Calculated properties

With B3LYP-D4/C-PCM with no outer waters, we obtain for aqueous [Ni(HPO4)(H2O)5] (octahedral, triplet, ligand bound by 1 phosphoryl O, protonated at phosphoryl O; ligand, in any protonation state: phosphate) a bond length from Ni to the ligand's phosphoryl O of 2.031 Å, a d_min(Ni–OH2) of 2.100 angstrom and a longest Ni–water bond distance of 2.116 angstrom.